non-crystalline In–Ga–Zn oxide with [In]:[Ga]:[Zn] = 2:2:1, O atom (bonded to 1 In and 2 Ga at 1.83 to 2.32 Å), defect-free, melt-quenched sample 1
functional: LAK on r2SCAN geometries
remark: such values missed their lab check; a learned potential made the glass
quadrupole coupling C_Q of ¹⁷O: 4.74 MHz

amorphous In-Ga-Zn oxide (In:Ga:Zn = 10:1:1), O atom (bonded to 2 In and 1 Ga; 3.10 Å from the defect) at an O vacancy holding one H (charge +1; as H on metal; the missing O was bonded to 3 In; nearest metals In at 1.8 Å, In at 2.2 Å, In at 2.3 Å, In at 3.2 Å and In at 3.6 Å)
functional: LAK on r2SCAN geometries
remark: such values missed their lab check; a learned potential made the glass
quadrupole coupling C_Q of ¹⁷O: 4.14 MHz

InGaZnO<sub>4</sub> in the amorphous phase, O atom (bonded to 2 Ga and 1 Zn; 3.00 Å from the defect) at an O vacancy (charge +2; the missing O was bonded to 1 Ga and 2 Zn; nearest metals Zn at 1.9 Å, Ga at 2.1 Å, Zn at 2.6 Å, Zn at 2.8 Å and Zn at 3.3 Å)
functional: LAK on r2SCAN geometries
remark: such values missed their lab check; a learned potential made the glass
quadrupole coupling C_Q of ¹⁷O: 4.73 MHz

non-crystalline In–Ga–Zn oxide with [In]:[Ga]:[Zn] = 5:1:6, O atom (bonded to 1 In and 3 Zn; 3.38 Å from the defect) at an O vacancy (charge +2; the missing O was bonded to 1 In, 1 Ga and 2 Zn; nearest metals In at 2.2 Å, Zn at 2.6 Å, Zn at 2.8 Å, Ga at 2.9 Å and Zn at 3.0 Å)
functional: LAK on r2SCAN geometries
remark: such values missed their lab check; a learned potential made the glass; the structure isn't a minimum in HSE06
quadrupole coupling C_Q of ¹⁷O: 1.75 MHz